DFT results

Crystal	Symmetry	Method	Result
UIn2KCl8	P2/m	r2SCAN+rVV10	magnetic polarization J 0.030 T
ZnN4H8Cl2	C2/m	r2SCAN+rVV10	bulk modulus B_0 33 GPa
EuLiFr2Br6	Fm-3m	r2SCAN+rVV10	⟨V_Bader⟩(Fr) 42.8 Å³; ⟨V_Bader⟩(Li) 3.9 Å³; ⟨V_Bader⟩(Eu) 17.7 Å³; ⟨V_Bader⟩(Br) 39.1 Å³
Sn2CaSb2	R-3m	r2SCAN+rVV10	n(Sn 5s) per atom summed over filled states 1.7; E_F-referenced center of mass of the occupied Sn 5s partial DOS -7.34 eV; n(Sn 5p) per atom summed over filled states 2.3; n(Sb 5s) per atom summed over filled states 1.7; E_F-referenced center of mass of the occupied Sb 5s partial DOS -9.98 eV; n(Sb 5p) per atom summed over filled states 4.0
YSc3B4O12	P-1	r²SCAN	⟨V_Bader⟩(Y) 12.1 Å³; ⟨V_Bader⟩(Sc) 8.5 Å³; ⟨V_Bader⟩(B) 1.5 Å³; ⟨V_Bader⟩(O) 13.8 Å³
Rb2HgBe2Br6	P-1	HSE	calculated E_g (direct) 5.13 eV; calculated band gap with SOC 4.85 eV; calculated direct gap E_g,dir with spin-orbit coupling included 4.97 eV
Cs3AcAs2O8	P-3m1	r²SCAN	hole effective mass m_h* in the (001) plane 6.6 m_e; hole effective mass along [001] 12 m_e
TaH	Cccm	r²SCAN	CIELAB lightness 77; CIELAB a* 1; yellowness (b*) 2; chroma in the CIE L*a*b* colour space 2